Compound	System	Theory	Remark	Result
reaction Rh(C2H4)2(Cp)* → Rh(cyclo[CCHCHCHCH])(C2H4)2* + H* on Rh(211) precovered with 1.7 (Cp) per nm²	1.78 nm² cell	harmonic transition-state theory on RPBE//rev-vdW-DF2	the layer rearranges into a higher form than its reference, and a lower one may exist; the search may have missed a lower arrangement of the layer; may be too fast, as any rise to the separated fragments isn't counted	log10 γ (reaction probability per gas-phase collision with the surface, no blocking by the layer, 300 °C) -20.0
the reaction Ru(acac)3* → Ru(CH3C(O)CHC(CH2)O)(acac)2* + H* on Ru(10-15) precovered with 10.6 B per nm²	1.69 nm² cell, acac: acetylacetonate	harmonic transition-state theory on r²SCAN+rVV10//rev-vdW-DF2	the same calculation in rev-vdW-DF2 missed its lab check on clean surfaces' barriers; the surface itself rearranges; the search may have missed a lower arrangement of the layer; may be too fast, as any rise to the separated fragments isn't counted	log10 of the reactive sticking probability at 300 °C 0.0
MoO₂I₂* → MoOI₂* + O* on Mo(321) precovered with 10.8 H/nm²	1.11 nm² cell	harmonic transition-state theory on optB88-vdW//rev-vdW-DF2	the same calculation in rev-vdW-DF2 missed its lab check on clean surfaces' barriers; the layer rearranges into a higher form than its reference, and a lower one may exist; may be too fast, as any rise to the separated fragments isn't counted	log10 γ (reaction probability per gas-phase collision with the surface, no blocking by the layer, 300 °C) 0.0
reaction NiCp(NO)* → Ni(Cp)* + NO* on Ni/Si-terminated NiSi(111) precovered with 2.6 N(CH3)2 per nm²	1.16 nm² cell	harmonic transition-state theory on rev-vdW-DF2	this method missed its lab check on clean surfaces' barriers; the layer rearranges into a higher form than its reference, and a lower one may exist; may be too fast, as any rise to the separated fragments isn't counted	log10 γ (reaction probability per gas-phase collision with the surface, no blocking by the layer, 300 °C) 0.0